Computed values

| crystal | space group | case | functional | remark | result | experimental value |
|---|---|---|---|---|---|---|
| SrNiZnGe2 | F222 | - | SevenNet-0 (machine-learned potential) | - | atomic volume 19.2 Å^3/atom | - |
| monoclinic In7GaP7Sb | Cm | Sb_P[0] defect (site 5 of 7), 32-atom simulation cell, with respect to the elemental phases | PBEsol | - | formation energy 0.76 eV | - |
| monoclinic ordered Mg0.4Cd0.6Se | Cm | As_Se defect (site 1 of 5), 1 of 15 replaced | r2SCAN | - | total magnetic moment per cell 1 Bohr magnetons; maximum site-projected spin moment 0.354 Bohr magnetons | - |
| rhombohedral Ir2CoAl4 | R-3m | (0001) slab, slab thickness = 19.9 Å | BEEF-vdW | - | E_vac − E_F 4.63 eV | - |
| Ba2LaCu3O7 | P4mm | C substituting for O (site 3 of 4), 1 in 28 | r2SCAN | - | DOS within ~0.4 eV of E_F 0.390 states/eV per atom | - |
| tellurantimony (Sb2Te3) | - | Si_Te defect (3-fold site), doped with 8.33% silicon | r²SCAN+rVV10 | - | calculated electronic gap between occupied and empty levels 0.000 eV | - |
| Sr5Nb4O15 | P-3m1 | - | PET-OMAD-S (machine-learned potential) | - | c44 32.99 GPa; ν_H 0.317; polycrystalline longitudinal sound velocity 5.912 km s⁻¹; v_t (polycrystal) 3.058 km s⁻¹; Debye temperature Θ_D from the average sound velocity 431.8 K | - |
| orthorhombic CdZnSeTe | I212121 | Sb_Se defect (site 2 of 2), 1 of 8 replaced | HSE06 | - | calculated max. energy gap near E_F 0.935 eV; calculated electronic gap between occupied and empty levels 0.000 eV | - |
| Mg2YBiO6 | R3 | Sb substituting for Bi, 1 in 4 | r2SCAN | doubtful | energy of substitution -2.45 eV | - |
| orthorhombic V3Cr5 | Cmmm | Mn_V defect (site 1 of 2), 1 of 12 replaced | PET-OMat-S (machine-learned potential) | - | energy of substitution -0.07 eV | - |
| SrB2PtO6 | R-3 | Ga substituting for B, 1 in 8 | HSE06 | - | energy of substitution 2.71 eV | - |
| Ti3Ga2N | P4132 | - | r2SCAN | - | DOS within ~0.4 eV of E_F 0.683 states/eV per atom | - |
| cubic Co2Al3Si | Fd-3m | - | PBEsol+DMFT | - | maximum PM-phase persistent d-shell moment 0.059 Bohr magnetons; max. instantaneous d moment 1.311 Bohr magnetons | - |
| orthorhombic Mg2MnSe3 | Imm2 | (100) slab, slab thickness = 4.2 Å | HSE12 | not the ground state | net magnetization 0.83 μB/atom | - |
| rhombohedral BiFeO3 | - | Sb_Fe defect, 1 of 8 replaced | HSE06 | doubtful: it includes the strain energy of another functional's geometry | energy of substitution 2.19 eV | - |
| tetragonal NbRh | P4/mmm | Pb_Nb defect, 1 of 16 replaced | WC | - | DOS within ~0.4 eV of E_F 0.822 states/eV per atom | - |
| orthorhombic SnTeS4 | Pmn21 | 2D slab, layer number N = 1 | r²SCAN+D3(BJ) | - | average nearest-neighbor distance ⟨d_NN⟩ 2.594 angstrom; separation of the outermost nuclei along the surface normal 3.044 angstrom; a-axis length 3.721 angstrom; unit cell dimension b 6.474 angstrom | - |
| TaH2 | Fm-3m | (111) surface, 15.6 Å film | PBEsol | - | E_vac − E_F 4.17 eV | - |
| wurtzite ZnSe | - | Ta_Zn defect, doped with 4.17% tantalum | DD-r²SCANH | - | total magnetic moment per cell 3 Bohr magnetons | - |
| hexagonal Nb2ZnAl3 | P63/mmc | (10-10) slab, slab thickness = 8.9 Å | PET-MAD-S 1.6 (machine-learned potential) | - | specific surface energy 1.90 J m-2 | - |
| tetragonal PdS | - | Mo_Pd defect (site 3 of 3), 1 of 16 replaced | r²SCAN0 | - | calculated max. energy gap near E_F 1.121 eV; calculated electronic gap between occupied and empty levels 1.121 eV; total magnetic moment per cell 4 Bohr magnetons; maximum site-projected spin moment 2.752 Bohr magnetons | PdS (P42/m): band gap = 1.6 eV (approximate, n-type) |
| hexagonal Sc3CoIn | P63/mmc | - | r²SCAN+rVV10 | - | DOS within ~0.2 eV of E_F 0.882 states/eV per atom | - |
| La3In2Ge | - | film with its surfaces parallel to the (10-10) planes, thickness t ≈ 9 Å (ordered-cell indices), Ga substitution at the outermost In sites | AM05 | - | DOS within ~0.2 eV of E_F 0.716 states/eV per atom | - |
| TiPdNiAu | - | (100) film, about 8 Å thick | PBEsol | - | a-axis length 3.837 angstrom; unit cell dimension b 7.659 angstrom; average nearest-neighbor distance ⟨d_NN⟩ 2.604 angstrom; separation of the outermost nuclei along the surface normal 6.031 angstrom | - |
| monoclinic Ta2SnO6 | C2/m | (110) slab, slab thickness = 7.1 Å | HISS+SOC | doubtful: the cells may differ in a second way, such as a distortion that only some of them made, so their differences needn't come from the stated change | calculated direct band gap 4.243 eV | - |
| trigonal Mo3VSeTe7 | P3m1 | - | PBEsol+DMFT | - | maximum PM-phase persistent d-shell moment 0.797 Bohr magnetons; max. instantaneous d moment 2.024 Bohr magnetons | - |
| GaS | R-3m | Si substituting for S, 1 in 14 | rVV10 | - | energy of substitution 3.07 eV | - |
| monoclinic MoS2Cl3 | P21/c | Va_Cl[0] defect (site 2 of 3), supercell of 24 atoms | r²SCAN+D3(BJ) | - | total magnetic moment per cell 1 Bohr magnetons; maximum site-projected spin moment 0.807 Bohr magnetons | - |
| CsSrBr3 | R-3 | neutral Br vacancy, 30-atom cell | HSE06 | - | calculated max. energy gap near E_F 4.088 eV; calculated electronic gap between occupied and empty levels 0.623 eV; total magnetic moment per cell 1 Bohr magnetons; maximum site-projected spin moment 0.039 Bohr magnetons | - |
| NiCu2Al4 | I4/mmm | neutral Al-on-Ni antisite, 28-atom cell, from the pure elements | AM05 | doubtful: it includes the strain energy of another functional's geometry | formation energy 2.41 eV | - |
| CaAgGe2 | Pnma | - | r2SCAN | - | DOS within ~0.4 eV of E_F 0.256 states/eV per atom | - |
| InSiTe3 | - | Va_In[0] defect in a sheet, supercell of 30 atoms | r2SCAN | - | E_vac − E_F 5.67 eV | - |